| Formula | Symmetry | System | Theory | Remark | Result |
|---|---|---|---|---|---|
| InSeO3F | P-1, triclinic | - | SevenNet-0 (machine-learned potential) | - | atomic volume 16 A^3/atom |
| La8Al2Sb2Se3S | C2/m, monoclinic | - | r2SCAN | - | crystallographic density D_x 5.597 g/cm3; average nearest-neighbour interatomic distance 3.109 angstrom; length of lattice vector a 15.50 angstrom; length of lattice vector b 8.739 angstrom; lattice parameter c 9.033 angstrom; conventional unit cell angle β 125.6 degrees |
| ordered Hg0.25Zn0.75Se(11-20) | P3m1, trigonal | film thickness 8.1 Å | r2SCAN | - | surface energy per unit area 0.3 J/m² |
| Ni-Au-In compound NiAuIn2 | P-3m1, trigonal | (11-20) surface plane, film thickness 4.2 Å | PET-OMat-S (machine-learned potential) | - | surface energy per unit area 0.8 J/m² |
| SeO2 | Pmc2_1, orthorhombic | Sb dopant on a Se site (site 2 of 2), sublattice concentration 1/8 | PBEsol+D3(BJ) | - | calculated largest energy gap near the Fermi level 1.867 eV; calculated energy gap between occupied and unoccupied states 0.335 eV |
| Mg-Ga compound MgGa2 | P6_3/mmc, hexagonal | (0001) surface plane, film thickness 13.6 Å | HSE06 | doubtful | DOS within ~0.2 eV of E_F 0.326 states/eV per atom |
| HfPtS4 (hafnium platinum sulfide) | C2/m, monoclinic | - | r²SCAN+D3(BJ) | - | length of lattice vector a 13.19 angstrom; length of lattice vector b 3.576 angstrom; lattice parameter c 12.03 angstrom; crystallographic density D_x 6.625 g/cm3; average nearest-neighbour interatomic distance 2.439 angstrom; conventional unit cell angle β 117.6 degrees |
| Hf3Ti7Ga3Sb3 (hafnium titanium gallium antimonide) | P-62m, hexagonal | In dopant on a Sb site, sublattice concentration 1/6 | PBEsol | - | substitution energy 1.3 eV |
| Ca3Au2Ga7 | C2/m | Y substituting for Ca (16-fold site), 1 in 9 | HSE06 | - | DOS within ~0.4 eV of E_F 0.295 states/eV per atom |
| Ca-Pt-Sn compound CaPtSn | P-62m, hexagonal | (10-10) surface plane, film thickness 6.4 Å | HSE12s | - | E_vac − E_F 2.7 eV |
| Zn2GeTe4(101) | I-42m, tetragonal | film thickness 16.0 Å | HSE06 | - | average nearest-neighbour interatomic distance 2.596 angstrom; height difference between the highest and lowest nuclei in the film 15.11 angstrom; shortest interatomic distance 2.543 angstrom |
| HfSnPtS6 | - | Sb substituting for Pt in a sheet, 1 in 4 | HSE12 | - | ionization energy 6.0 eV |
| PdSiS2Se | C2/m | P substituting for Se, 1 in 6 | r²SCAN+rVV10 | - | length of lattice vector a 14.26 angstrom; length of lattice vector b 3.435 angstrom; lattice parameter c 9.172 angstrom; mean distance between the dopant and its 3 nearest neighbours 2.231 angstrom; relative change in volume per atom -0.455 % |
| Ca-Rh-Bi compound CaRhBi | Pnma, orthorhombic | (010) surface plane, film thickness 4.7 Å | r2SCAN | - | average nearest-neighbour interatomic distance 2.677 angstrom; height difference between the highest and lowest nuclei in the film 3.079 angstrom; shortest interatomic distance 2.669 angstrom |
| Sc4Al3N7 (scandium aluminum nitride) | R3m, rhombohedral | C dopant on a N site (site 2 of 7), doped with 4.76% carbon | r2SCAN | - | length of lattice vector a 3.058 angstrom; lattice parameter c 52.38 angstrom; mean distance between the dopant and its 6 nearest neighbours 2.226 angstrom; relative change in volume per atom 0.590 % |
| La-Pt-Ga compound LaPtGa3 | I4mm, tetragonal | (100) surface plane, film thickness 8.7 Å | r2SCAN | - | average nearest-neighbour interatomic distance 2.649 angstrom; height difference between the highest and lowest nuclei in the film 6.878 angstrom; shortest interatomic distance 2.482 angstrom |
| Ti2Sn2SSe7 | P3m1 | neutral Se vacancy (site 3 of 7), 36-atom cell, from the pure elements | HSE06+D3(BJ) | doubtful: it includes the strain energy of another functional's geometry | formation energy E_f 1.7 eV |
| TiCrC (titanium chromium carbide) | R3m, rhombohedral | neutral Cr monovacancy, supercell of 36 atoms | r2SCAN | - | mean radial displacement of the defect's first coordination shell (positive outward) -0.042 angstrom; max. displacement of host atoms 0.282 angstrom |
| Au5Ag6Ga | Immm | - | PBEsol | - | bulk modulus B_0 138 GPa |
| V3Mn2Al2 | R-3m | (10-11) surface, 3.5 Å film | PBEsol+DMFT | - | maximum long-time d-shell magnetic moment in the paramagnetic phase 3.558 μ_B; largest instantaneous d-shell magnetic moment 3.706 μ_B |
| Sr2UCu2S5 | C2/m | - | HSEsol | - | calculated band gap 1.4 eV |
| AlB2-type YB2 | - | Na dopant on an Y site, sublattice concentration 1/8 | PBEsol | - | substitution energy 3.3 eV |
| Mg2Pb3Se3Te2 | Imm2, orthorhombic | - | HSE06 | - | calculated band gap 1.3 eV |
| Ta-Cr compound Ta5Cr | Cmmm, orthorhombic | (100) surface plane, film thickness 9.2 Å | BEEF-vdW | - | E_vac − E_F 4.9 eV |